First-principles data

rhombohedral MgYCu$_3$Ag intermetallic (space group R3m) by PET-OMAD-S (machine-learned potential) (remark: without LO-TO splitting) => highest optical phonon frequency at Γ 258 cm-1
tetragonal CaPd$_2$Ag$_4$ intermetallic (space group I4/mmm) by SOGGA (remark: without LO-TO splitting) => highest optical phonon frequency at Γ 234 cm-1
In5PAs2Sb2 (space group Imm2) by DFT-PBEsol (remark: without LO-TO splitting) => highest optical phonon frequency at Γ 305 cm-1
cubic WRu$_2$Zn intermetallic (space group Fm$\bar{3}$m), under 10 GPa pressure by DFT (r2SCAN) (remark: without LO-TO splitting) => highest optical phonon frequency at Γ 264 cm-1
rhombohedral magnesium cadmium telluride (MgCd$_4$Te$_5$) (space group R3m), +0.75% uniaxial strain parallel to [1$\bar{1}$00] by DFT-PBEsol (remark: without LO-TO splitting) => highest optical phonon frequency at Γ 260 cm-1
tetragonal Nb$_2$VRh intermetallic (space group P4/mmm), +1.5% biaxial strain parallel to (001) by SG4 (remark: without LO-TO splitting) => highest optical phonon frequency at Γ 272 cm-1
Rb2ZnO2 (space group Ibam) by DFT-PBEsol (remark: without LO-TO splitting) => highest optical phonon frequency at Γ 464 cm-1
BaSI (space group Immm) by DFT-PBEsol (remark: without LO-TO splitting) => highest optical phonon frequency at Γ 491 cm-1